Simulation summary

gas-phase ion-pair dissociation e⁻ + MoO₂HCl → MoO₂H⁺ (rearranged) + Cl⁻ + e⁻ / ωB97M-V//ωB97X-D3(BJ) (remark: not checked against measurements; unsure, as CCSD(T) disagrees) / thermochemical threshold energy at 0 K 8.63 eV
appearance of Br⁺ from gaseous HfBr₃ under electron impact (co-products: HfBr₂ + 2 e⁻) / r2SCAN-D4//ωB97X-D3(BJ) (remark: not checked against measurements) / thermochemical threshold energy at 0 K 16.55 eV
gas-phase ion-pair formation e⁻ + InCl(OMe) → In(OMe)⁺ + Cl⁻ + e⁻ / ωB97M-V//ωB97X-D3(BJ) (remark: not checked against measurements) / thermochemical threshold energy at 0 K 6.68 eV
gas-phase DEA pathway of RuI(CO) with RuI⁻ as the ionic fragment and CO as the neutral fragment / ωB97M-V//ωB97X-D3(BJ) (remark: not checked against measurements; a ground state's spin is unsure) / thermochemical threshold energy at 0 K 0.11 eV
gas-phase dissociative electron attachment e⁻ + TeHEt → TeH⁻ + C2H5 / PBE0-D3(BJ)//ωB97X-D3(BJ) (remark: not checked against measurements) / thermochemical threshold energy at 0 K 0.12 eV
gas-phase dissociative electron attachment e⁻ + RuCp(allyl)(CO) → RuCp(allyl)⁻ + CO / ωB97M-V//ωB97X-D3(BJ) (remark: not checked against measurements; far from the other functionals) / thermochemical threshold energy at 0 K 1.28 eV
the gas-phase dissociative ionization e⁻ + CrO2F2 → CrO2F + F⁺ + 2 e⁻ / ωB97M-V//ωB97X-D3(BJ) (remark: not checked against measurements; unsure, as CCSD(T) disagrees; the double hybrid and the other functionals disagree) / thermochemical threshold energy at 0 K 21.49 eV
fragmentation of gaseous As(NH₂)₂ into As(NH₂) and NH₂⁻ upon electron capture / CCSD(T)//ωB97X-D3(BJ) (remark: not checked against measurements; a ground state's spin is unsure) / thermochemical threshold energy at 0 K 2.07 eV
the gas-phase dissociative ionization e⁻ + AlH3(OH2) → AlH2(OH2)⁺ + H + 2 e⁻ / ωB97M-V//ωB97X-D3(BJ) (remark: not checked against measurements) / thermochemical threshold energy at 0 K 9.25 eV
gas-phase dissociative electron attachment e⁻ + Ph → C6H4⁻ (SMILES c1ccccc#1) + H, parent molecule: phenyl radical / PBE0-D3(BJ)//ωB97X-D3(BJ) (remark: not checked against measurements) / thermochemical threshold energy at 0 K 2.95 eV
gas-phase ion-pair formation e⁻ + BCl3(NMe3) → BCl3⁻ + NMe3⁺ + e⁻ / r2SCAN-D4//ωB97X-D3(BJ) (remark: not checked against measurements) / thermochemical threshold energy at 0 K 8.03 eV
appearance of I⁺ from gaseous MgClI under electron impact (co-products: MgCl + 2 e⁻) / B2GP-PLYP-D3(BJ)//ωB97X-D3(BJ) (remark: not checked against measurements) / thermochemical threshold energy at 0 K 13.62 eV
gas-phase ion-pair formation e⁻ + Mn(MeCp)(CO)3 → Mn(MeCp)(CO)2⁻ + CO⁺ + e⁻ / PBE0-D3(BJ)//ωB97X-D3(BJ) (remark: not checked against measurements; the double hybrid and the other functionals disagree) / thermochemical threshold energy at 0 K 14.74 eV
fragmentation of gaseous Sb(SiH₃)₃ into Sb(SiH₃)₂ and SiH₃⁻ upon electron capture / PBE0-D3(BJ)//ωB97X-D3(BJ) (remark: not checked against measurements) / thermochemical threshold energy at 0 K 1.22 eV
electron-impact fragmentation of AuCl(CO) gas into the cation Au(CO)⁺ and the atomic anion Cl⁻ / r2SCAN-D4//ωB97X-D3(BJ) (remark: not checked against measurements) / thermochemical threshold energy at 0 K 9.01 eV
gas-phase dissociative electron attachment e⁻ + SiCl3(OSiMe3) → SiCl2(OSiMe3)⁻ + Cl / r2SCAN-D4//ωB97X-D3(BJ) (remark: not checked against measurements) / thermochemical threshold energy at 0 K 2.39 eV
gas-phase electron-impact dissociative ionization e + Pd(PF₃)₂ → Pd(PF₃)⁺ + PF₃ + 2e / PBE0-D3(BJ)//ωB97X-D3(BJ) (remark: not checked against measurements) / thermochemical threshold energy at 0 K 9.76 eV
gas-phase DEA pathway of RuBr(CO)₄ with RuBr(CO)₃⁻ as the ionic fragment and CO as the neutral fragment / PBE0-D3(BJ)//ωB97X-D3(BJ) (remark: not checked against measurements) / thermochemical threshold energy at 0 K -1.62 eV
I-atom loss on electron ionization of gaseous AlI₃ (products: AlI₂⁺ + I + 2 e⁻) / CCSD(T)//ωB97X-D3(BJ) (remark: not checked against measurements) / thermochemical threshold energy at 0 K 10.46 eV
gas-phase DEA pathway of VO(OH) with VO⁻ as the ionic fragment and OH as the neutral fragment / PBE0-D3(BJ)//ωB97X-D3(BJ) (remark: not checked against measurements) / thermochemical threshold energy at 0 K 3.33 eV
gas-phase ion-pair formation e⁻ + SiCl2(NCMe) → SiCl(NCMe)⁺ + Cl⁻ + e⁻, NCMe: acetonitrile / ωB97M-V//ωB97X-D3(BJ) (remark: not checked against measurements) / thermochemical threshold energy at 0 K 6.52 eV
gas-phase negative ion formation via e⁻ + SFCl → SCl + F⁻ / PBE0-D3(BJ)//ωB97X-D3(BJ) (remark: not checked against measurements) / thermochemical threshold energy at 0 K 0.21 eV
appearance of Cl⁺ from gaseous SiClBr under electron impact (co-products: SiBr + 2 e⁻) / r2SCAN-D4//ωB97X-D3(BJ) (remark: not checked against measurements) / thermochemical threshold energy at 0 K 17.40 eV
gas-phase ion-pair formation e⁻ + (SiMe2OMe)2O → CH3Si(O)(CH3)OSi(CH3)2OCH3⁺ (rearranged) + CH3⁻ + e⁻, parent molecule: 1,3-dimethoxytetramethyldisiloxane / PBE0-D3(BJ)//ωB97X-D3(BJ) (remark: not checked against measurements) / thermochemical threshold energy at 0 K 8.78 eV
gas-phase dissociative ionization e⁻ + YEtCl2 → YEtCl⁺ (rearranged) + Cl + 2 e⁻ / r2SCAN-D4//ωB97X-D3(BJ) (remark: not checked against measurements) / thermochemical threshold energy at 0 K 11.19 eV
Cl-atom loss on electron ionization of gaseous SiClBrI₂ (products: SiBrI₂⁺ + Cl + 2 e⁻) / CCSD(T)//ωB97X-D3(BJ) (remark: not checked against measurements) / thermochemical threshold energy at 0 K 11.65 eV
I-atom loss on electron ionization of gaseous GeCl₂I₂ (products: GeCl₂I⁺ + I + 2 e⁻) / B2GP-PLYP-D3(BJ)//ωB97X-D3(BJ) (remark: not checked against measurements) / thermochemical threshold energy at 0 K 10.56 eV
gas-phase negative ion formation via e⁻ + AsO₂F → AsOF + O⁻ / r2SCAN-D4//ωB97X-D3(BJ) (remark: not checked against measurements) / thermochemical threshold energy at 0 K 1.32 eV
electron-impact fragmentation of SiHBrI₂ gas into the cation SiHBrI⁺ and the atomic anion I⁻ / CCSD(T)//ωB97X-D3(BJ) (remark: not checked against measurements) / thermochemical threshold energy at 0 K 7.49 eV
the gas-phase dissociative ionization e⁻ + GeCl2 → GeCl⁺ + Cl + 2 e⁻ / CCSD(T)//ωB97X-D3(BJ) (remark: not checked against measurements) / thermochemical threshold energy at 0 K 11.40 eV
gas-phase ion-pair formation e⁻ + SiF3(OMe) → SiF3⁻ + OCH3⁺ (rearranged) + e⁻ / PBE0-D3(BJ)//ωB97X-D3(BJ) (remark: not checked against measurements) / thermochemical threshold energy at 0 K 10.16 eV
the gas-phase dissociative electron attachment e⁻ + SnMe(NH2)2 → Sn(NH2)2 + CH3⁻ / PBE0-D3(BJ)//ωB97X-D3(BJ) (remark: not checked against measurements) / thermochemical threshold energy at 0 K 0.98 eV